Compound & Symmetry & System & Functional & Remark & Result & lab value \\
\hline
LaCoSn6 & P4/mmm & at 1 GPa & r²SCAN+rVV10 & - & V/N 25.5 A^3/atom & - \\
HgCl$_2$ & Pnma, orthorhombic & - & rVV10 & doubtful: it includes the strain energy of another functional's geometry & heat of formation -0.70 eV atom⁻¹ & formation enthalpy -225.9 kJ/mol (298 K) \\
LiScHfCoCu2Al3 & Pm & - & r2SCAN & - & mean Hf-site bond distance (CN = 11) 2.848 Å & - \\
RbHg2ScTe4 & I222 & - & PET-OMAD-S+D3(BJ) (machine-learned potential) & without LO-TO splitting & top zone-centre optical mode 252 cm^-1 & - \\